[scalar-relativistic Hartree-Fock] isolated neutral I–Hf atom pair, lowest electronic state found, unrestricted calculation (remark: unlike r2SCAN's): net number of unpaired spins (0.4 Å apart) = 3, net number of unpaired spins (1.3 Å apart) = 5